Calculated properties

compound & space group & method & result \\
\hline
LiCdAlTe3 & C2221 & r²SCAN+rVV10 & V/N 31.2 Å3/atom \\
BaMg₃ZnTe₅ & P2₁3 & r²SCAN & G 13 GPa; Young's modulus 34 GPa \\